{"formula": "VNi12Sb3", "sg": "No. 123", "case": "Al_Ni (site 5 of 5), dopant: Al, 8.33%", "xc": "r2SCAN+rVV10", "average DOS within approximately ±0.4 eV of the Fermi level [states/eV per atom]": 0.725}
{"formula": "La3Pt2Si4", "sg": "No. 12", "xc": "DFT-PBEsol", "average DOS within approximately ±0.4 eV of the Fermi level [states/eV per atom]": 0.600}
{"formula": "In3BiTe4", "sg": "Pmmn", "case": "Zn substituting for In (site 2 of 2), 1 in 12", "xc": "DFT-HSE06", "average DOS within approximately ±0.4 eV of the Fermi level [states/eV per atom]": 0.373}
{"formula": "Nb2RhS6", "case": "neutral Rh vacancy in a sheet, 45-atom cell", "xc": "DFT (LDA)", "average DOS within approximately ±0.4 eV of the Fermi level [states/eV per atom]": 0.463}